DFT results

When tetragonal AlCSc<sub>2</sub>Ti [P4/mmm] is calculated with DFT (LDA), the enthalpy of formation is -0.61 eV atom⁻¹.
We ran GFN1-xTB (tight binding) on AlGaIn3P5 [Cm] and found that its Debye temperature from elastic wave velocities is 317.9 K.
We ran DFT (r2SCAN) on trigonal As<sub>2</sub>BiLa<sub>3</sub> [P-3m1] (with the lattice vectors of Y<sub>3</sub>As<sub>2</sub>Bi) and found that its calculated band gap is 0.00 eV.
We ran HSE06+D3(BJ) on trigonal Pt<sub>3</sub>Se<sub>10</sub>SnTi [P3m1] (pressurized to 1.5 GPa) and found that its mean atomic volume is 20.1 Å3/atom.
We ran r²SCAN+SOC on orthorhombic AlSc<sub>2</sub>Si<sub>2</sub> [Immm] and found that its enthalpy of formation is -0.74 eV atom⁻¹.
When tetragonal AlIn<sub>4</sub>N<sub>5</sub> [I-4m2] is calculated with B3LYP, the calculated min. direct gap is 1.468 eV.
We ran PET-MAD-S 1.6 (machine-learned potential) on Mg4Ga2AsPN8 [Pm] and found that its aggregate shear-wave velocity V<sub>S</sub> is 4.586 km s⁻¹ and its Debye temperature from elastic wave velocities is 674.9 K.
When hexagonal Mo<sub>3</sub>N [P6<sub>3</sub>22] is calculated with DFT (PBEsol), the enthalpy of formation is -0.30 eV atom⁻¹.
When AgIr2Cu [P4/mmm] is calculated with PET-OMat-S (machine-learned potential) (remark: without LO-TO splitting), the highest-frequency Γ mode without LO–TO splitting is 233 cm-1.
We ran PET-OMat-S (machine-learned potential) on triclinic Al<sub>2</sub>Bi<sub>4</sub>Ga<sub>3</sub>Sb [P1] and found that its B<sub>0</sub> is 36 GPa.
When cubic NbTiV<sub>4</sub> [F-43m] is calculated with r²SCAN+SOC, the DOS within ~0.2 eV of E<sub>F</sub> is 1.909 states/eV per atom.
We ran DFT (PBEsol) on orthorhombic BeMg<sub>2</sub>SeTe<sub>3</sub>Zn [Amm2] and found that its enthalpy of formation is -0.64 eV atom⁻¹.
When cubic MnNb [Pm-3m] is calculated with PET-OMAD-S (machine-learned potential), the B<sub>0</sub> is 216 GPa.
When Ta2RhCo [P4/mmm] is calculated with DFT (PBEsol), the enthalpy of formation is -0.30 eV atom⁻¹.
We ran DFT (PBEsol) on rhombohedral Be<sub>2</sub>Hg<sub>5</sub>Te<sub>7</sub> [R3m] and found that its Hill-averaged shear modulus G<sub>H</sub> is 16.04 GPa, its VRH-averaged elastic modulus E is 43.02 GPa, its c<sub>11</sub> is 64.04 GPa, its c<sub>12</sub> is 31.95 GPa, its c<sub>13</sub> is 32.26 GPa and its c<sub>33</sub> is 87.93 GPa.
When trigonal Cd<sub>3</sub>S<sub>2</sub>Se<sub>4</sub>Zn<sub>3</sub> [P3m1] (under uniaxial strain of +0.8% in the [1-100] direction) is calculated with DFT (PBEsol), the mean atomic volume is 24.1 Å3/atom.